First-principles data

## tetragonal Sr5Pt2In (space group I4/mcm, No. 140)
r²SCAN results
volume-normalized absorption cross section of a small nanosphere in water (400–700 nm): 31 μm²/μm³
volume-normalized absorption cross section of a small nanosphere in water (700–1350 nm): 7.1 μm²/μm³

## tetragonal CeFeSi (space group P4/nmm, No. 129)
r²SCAN results
volume-normalized absorption cross section of a small nanosphere in water (400–700 nm): 17 μm²/μm³
volume-normalized absorption cross section of a small nanosphere in water (700–1350 nm): 5.7 μm²/μm³

## MnFe4Al3 (space group P4/mmm)
r²SCAN results
volume-normalized absorption cross section of a small nanosphere in water (400–700 nm): 14 μm²/μm³
volume-normalized absorption cross section of a small nanosphere in water (700–1350 nm): 4.6 μm²/μm³

## orthorhombic Ti2AuZn (space group Pmmm, No. 47)
r²SCAN results
volume-normalized absorption cross section of a small nanosphere in water (400–700 nm): 18 μm²/μm³
volume-normalized absorption cross section of a small nanosphere in water (700–1350 nm): 6.3 μm²/μm³

## cubic RuRhAlSi (space group F-43m, No. 216)
r²SCAN results
volume-normalized absorption cross section of a small nanosphere in water (400–700 nm): 13 μm²/μm³
volume-normalized absorption cross section of a small nanosphere in water (700–1350 nm): 6.1 μm²/μm³

## tetragonal LaPt2CuAl (space group I-4m2, No. 119)
r²SCAN results
volume-normalized absorption cross section of a small nanosphere in water (400–700 nm): 19 μm²/μm³
volume-normalized absorption cross section of a small nanosphere in water (700–1350 nm): 5.3 μm²/μm³

## Zr3Tc2Al (space group P4/mmm)
r²SCAN results
volume-normalized absorption cross section of a small nanosphere in water (400–700 nm): 7.6 μm²/μm³
volume-normalized absorption cross section of a small nanosphere in water (700–1350 nm): 4.2 μm²/μm³

## rhombohedral CoCu (space group R-3m, No. 166)
r²SCAN results
volume-normalized absorption cross section of a small nanosphere in water (400–700 nm): 18 μm²/μm³
volume-normalized absorption cross section of a small nanosphere in water (700–1350 nm): 3.6 μm²/μm³

## tetragonal CaRuPF (space group P4/nmm, No. 129)
r²SCAN results
volume-normalized absorption cross section of a small nanosphere in water (400–700 nm): 14 μm²/μm³
volume-normalized absorption cross section of a small nanosphere in water (700–1350 nm): 3.8 μm²/μm³

## TiAl28 (space group I-43m)
r²SCAN results
volume-normalized absorption cross section of a small nanosphere in water (400–700 nm): 3.3 μm²/μm³
volume-normalized absorption cross section of a small nanosphere in water (700–1350 nm): 0.90 μm²/μm³

## hexagonal Ca3PtIn3Sn2 (space group P-62m, No. 189)
r²SCAN results
volume-normalized absorption cross section of a small nanosphere in water (400–700 nm): 16 μm²/μm³
volume-normalized absorption cross section of a small nanosphere in water (700–1350 nm): 3.8 μm²/μm³

## trigonal Ti9C2N4 (space group P-3c1, No. 165)
r²SCAN results
volume-normalized absorption cross section of a small nanosphere in water (400–700 nm): 15 μm²/μm³
volume-normalized absorption cross section of a small nanosphere in water (700–1350 nm): 6.2 μm²/μm³